DFT results

We ran r²SCAN+rVV10 on Zn(N3)2 (P21/c) and found that its pressure coefficient of the highest-frequency mode is 8.7 cm-1/GPa, its mode Grüneisen parameter of the highest-frequency phonon is 0.10, its minimum of −∂ln ω_i/∂ln V over modes with ω_i ≥ 50 cm-1 is -0.5 and its K_0 is 28 GPa.
When Ga4SrO7 (C2/c, no. 15) is calculated with r²SCAN, the pressure coefficient of the highest-frequency mode is 6.2 cm-1/GPa, the mode Grüneisen parameter of the highest-frequency phonon is 0.76, the minimum of −∂ln ω_i/∂ln V over modes with ω_i ≥ 50 cm-1 is -3.6 and the K_0 is 101 GPa.
When hexagonal diamond Si (P63/mmc) is calculated with r²SCAN, the pressure coefficient of the highest-frequency mode is 5.3 cm-1/GPa, the mode Grüneisen parameter of the highest-frequency phonon is 1.00, the minimum of −∂ln ω_i/∂ln V over modes with ω_i ≥ 50 cm-1 is -1.8 and the K_0 is 97 GPa. Experimentally, Si (cubic diamond, Fd-3m) has a bulk modulus of 98 GPa (298 K).
We ran r²SCAN+U on FeGeO3 clinopyroxene and found that its pressure coefficient of the highest-frequency mode is 4.7 cm-1/GPa, its mode Grüneisen parameter of the highest-frequency phonon is 0.68, its minimum of −∂ln ω_i/∂ln V over modes with ω_i ≥ 50 cm-1 is -0.54 and its K_0 is 119 GPa. In experiments on FeGeO3 (phase not stated), the bulk modulus is 90 GPa.